We ran r2SCAN on ordered Ge0.25Si0.75 in P2/m and found that its lowest ω_opt(Γ) (< 0 if imaginary) is 84.39 cm⁻¹.
We ran SevenNet-0 (machine-learned potential) on Co2 Ge1 Sn2 in P-3m1 (remark: doubtful: it relaxed to a cell whose proportions differ from the given one's by over 8%) and found that its lowest ω_opt(Γ) (< 0 if imaginary) is 81.83 cm⁻¹.
We ran SevenNet-0 (machine-learned potential) on Au3 In1 Zr4 in P4/mmm and found that its lowest ω_opt(Γ) (< 0 if imaginary) is 26.73 cm⁻¹.
We ran HSE12s on Si1 Sr1 Zn1 in P6_3/mmc and found that its lowest ω_opt(Γ) (< 0 if imaginary) is 90.40 cm⁻¹.